## hafnium titanium tantalum nitride Hf2TiTaN (#123)
rev-vdW-DF2 results
near-Fermi-level density of states (DOS, window half-width ≈ 0.2 eV): 0.645 states/eV per atom

## VW3CN3 (#38)
r2SCAN results
near-Fermi-level density of states (DOS, window half-width ≈ 0.2 eV): 0.408 states/eV per atom

## Ru-Ni-Cu compound RuNi2Cu (#187), -1.5% uniaxial deformation along [1-100]
r2SCAN results
near-Fermi-level density of states (DOS, window half-width ≈ 0.2 eV): 1.002 states/eV per atom
average Fermi velocity: 3.421 10⁵ m/s
directionally averaged bare plasma frequency: 6.160 eV
orientationally averaged ρλ figure of merit: 6.435 10⁻¹⁶ Ω m²
strain energy per atom: 1.925 meV atom⁻¹
axial stress under uniaxial loading (tensile positive): -3.714 GPa

## InRhTe2 (R-3m)
HSE06 results
near-Fermi-level density of states (DOS, window half-width ≈ 0.2 eV): 0.450 states/eV per atom
average Fermi velocity: 5.717 10⁵ m/s

## HfZr2VN4 (Pmmm)
HSE06 results
near-Fermi-level density of states (DOS, window half-width ≈ 0.2 eV): 0.179 states/eV per atom
spin polarisation in the vicinity of the Fermi level: -15.57 %
largest atomic spin magnetic moment: 2.057 Bohr magnetons

## Ba2Au4ZnGaIn2 (C222), -1% biaxial strain in the (001) plane
HSE12s results
near-Fermi-level density of states (DOS, window half-width ≈ 0.2 eV): 0.504 states/eV per atom
strain energy per atom: 0.407 meV atom⁻¹
average in-plane stress (σxx + σyy)/2 (tensile > 0): -0.400 GPa

## tantalum silicide TaSi (#187), lattice fixed to that of TaAs
SCAN results
near-Fermi-level density of states (DOS, window half-width ≈ 0.2 eV): 1.046 states/eV per atom
average Fermi velocity: 2.940 10⁵ m/s

## titanium telluride Ti5Te (#65)
HSE06 results
near-Fermi-level density of states (DOS, window half-width ≈ 0.2 eV): 0.683 states/eV per atom
G_VRH: 57.40 GPa
VRH Young's modulus: 148.8 GPa
isotropic Poisson ratio (VRH): 0.296
longitudinal acoustic velocity (polycrystalline average): 5.849 km s⁻¹
S-wave velocity of the polycrystalline material: 3.148 km s⁻¹

## MoIrGe (F-43m), on the lattice of TiIrGe
LDA (VWN) results
near-Fermi-level density of states (DOS, window half-width ≈ 0.2 eV): 0.802 states/eV per atom
average Fermi velocity: 3.485 10⁵ m/s

## strontium copper silver arsenide Sr3CuAg2As3 (#155), (10-10) biaxial strain, ε = -1%
r2SCAN results
near-Fermi-level density of states (DOS, window half-width ≈ 0.2 eV): 0.127 states/eV per atom
strain energy per atom: 1.787 meV atom⁻¹
average in-plane stress (σxx + σyy)/2 (tensile > 0): -1.203 GPa

## Si3C (#12)
r2SCAN-L results
near-Fermi-level density of states (DOS, window half-width ≈ 0.2 eV): 0.244 states/eV per atom

## BiGa3S2Te4 (R3m)
r2SCAN+D3(BJ)-ATM+SOC results
near-Fermi-level density of states (DOS, window half-width ≈ 0.2 eV): 0.247 states/eV per atom

## La3SeS2 (#164), lattice fixed to that of Y3SeS2
HISS results
near-Fermi-level density of states (DOS, window half-width ≈ 0.2 eV): 0.377 states/eV per atom

## Ta7Ir (I4/mmm)
HSE03 results
near-Fermi-level density of states (DOS, window half-width ≈ 0.2 eV): 0.616 states/eV per atom

## In2Al2N3As (#8)
LDA results
near-Fermi-level density of states (DOS, window half-width ≈ 0.2 eV): 0.069 states/eV per atom

## Zn2AuCu (P4/mmm)
LDA results
near-Fermi-level density of states (DOS, window half-width ≈ 0.2 eV): 0.237 states/eV per atom
average Fermi velocity: 12.35 10⁵ m/s

## ordered Ti2Si0.5Sn0.5 (#12), lattice fixed to that of Ti4AlSn
WC results
near-Fermi-level density of states (DOS, window half-width ≈ 0.2 eV): 0.880 states/eV per atom

## AuAg4In3 (P-6m2)
AM05 results
remark: doubtful
near-Fermi-level density of states (DOS, window half-width ≈ 0.2 eV): 0.351 states/eV per atom

## Ta2WSiC4 (#156)
LDA results
near-Fermi-level density of states (DOS, window half-width ≈ 0.2 eV): 0.491 states/eV per atom

## ordered Zr0.5Ti0.5Se2 (#10), (100) biaxial strain, ε = -1.5%
optB88-vdW results
near-Fermi-level density of states (DOS, window half-width ≈ 0.2 eV): 0.223 states/eV per atom

## ordered Fe3Sn0.5Si0.5 (#123)
PBEsol+SOC results
near-Fermi-level density of states (DOS, window half-width ≈ 0.2 eV): 0.784 states/eV per atom
largest atomic spin magnetic moment: 2.608 Bohr magnetons
largest absolute orbital contribution to an atom's magnetic moment: 0.062 Bohr magnetons

## Ta-Nb-Co-Cu compound TaNbCo3Cu (#160)
HSE06 results
near-Fermi-level density of states (DOS, window half-width ≈ 0.2 eV): 0.429 states/eV per atom

## rutile VO2 (P42/mnm), at 10 GPa
r2SCAN+SOC results
near-Fermi-level density of states (DOS, window half-width ≈ 0.2 eV): 0.423 states/eV per atom
largest atomic spin magnetic moment: 1.097 Bohr magnetons
largest absolute orbital contribution to an atom's magnetic moment: 0.020 Bohr magnetons

## Ca-Y-Cd-Ag compound CaYCdAg (#216)
LDA results
near-Fermi-level density of states (DOS, window half-width ≈ 0.2 eV): 0.688 states/eV per atom
average Fermi velocity: 4.685 10⁵ m/s